Simulation summary

InGaAlN3 in Cc, +2.4% biaxial strain in the (100) plane | PBEsol | energy relative to the unstrained cell: 13.68 meV/atom | mean in-plane stress, positive in tension: 7.737 GPa
WTi<sub>3</sub>Se<sub>5</sub>TeS<sub>2</sub> in #156, shear strain of +1.5% between the [1-100] and [0001] directions | LDA (remark: doubtful: it includes the strain energy of another functional's geometry) | energy relative to the unstrained cell: -0.020 meV/atom